Simulation summary

Crystal & Symmetry & Case & Method & Lowest optical phonon at the zone centre (negative if imaginary) [cm⁻¹] \\
\hline
RhCu$_{5}$ & R32 & - & DFT (PBEsol) & 106.3 \\
HgBe4S5 & I-4 & - & SevenNet-0 (machine-learned potential) & 77.45 \\
LaGa$_{2}$ & P6/mmm & -3.6% biaxial strain in the (11-20) plane, other dimensions held & PET-MAD-S 1.6 (machine-learned potential) & -46.44 \\
Pd$_{3}$Al & P6$_{3}$/mmc & - & MACE-MPA-0 (machine-learned potential) & -53.65 \\